formula  space group  functional  result
CsRhSe2  P-3m1  PBEsol  second-order elastic constant C13 33.83 GPa; second-order elastic constant C33 98.54 GPa; second-order elastic constant C44 27.51 GPa; Poisson's ratio from the Hill-averaged bulk and shear moduli 0.276; longitudinal sound velocity v_l (polycrystalline) 3.895 km s⁻¹; transverse sound velocity v_t of the polycrystalline aggregate 2.166 km s⁻¹
ordered Mg0.8Zn0.2Se  I-4m2  PBEsol  second-order elastic constant C13 44.27 GPa; second-order elastic constant C33 66.04 GPa; second-order elastic constant C44 23.53 GPa; Poisson's ratio from the Hill-averaged bulk and shear moduli 0.350; longitudinal sound velocity v_l (polycrystalline) 4.492 km s⁻¹; transverse sound velocity v_t of the polycrystalline aggregate 2.155 km s⁻¹
EuRu2Si2  I4/mmm  PBEsol  second-order elastic constant C13 81.89 GPa; second-order elastic constant C33 174.0 GPa; second-order elastic constant C44 71.86 GPa; maximum atom-resolved spin moment 6.661 μB; Poisson's ratio from the Hill-averaged bulk and shear moduli 0.260; longitudinal sound velocity v_l (polycrystalline) 5.286 km s⁻¹
Sc2Co3In  P63/mmc  PBEsol  second-order elastic constant C13 95.12 GPa; second-order elastic constant C33 154.2 GPa; second-order elastic constant C44 21.42 GPa; highest Γ-point phonon frequency of the simulation cell 304.4 cm⁻¹; maximum atom-resolved spin moment 0.835 μB; Poisson's ratio from the Hill-averaged bulk and shear moduli 0.370